crystal & symmetry & case & functional & substitution energy [eV] \\
\hline
rammelsbergite (NiAs2) & Pnnm & Co substituting for Ni, 1 in 8 & GGA-PBEsol & -0.22 \\
ordered AgGaTe₀.₅Se₁.₅ & Fmm2 & Zn atom occupying a Ga lattice site (ZnGa), site fraction 1/8 & GGA-PBEsol & 0.12 \\
PtSnSe₄ & P-3m1 & Al atom occupying a Sn lattice site (AlSn), site fraction 1/4 & rev-vdW-DF2 & -1.17 \\
ScAuSi & P-6m2 & In substituting for Au, 1 in 8 & r²SCAN & 2.07 \\